[r²SCAN] MnSi2 in I4/mmm, wavelength: 633, thickness: 10: chroma C* = 4, share of sunlight that a flat surface absorbs = 55 %, transmittance of daylight through a film 10 nm thick = 23 %, width of the hyperbolic range of photon energy = 0.00 eV, contrast of the reflectance between polarisations at 633 nm = 5 points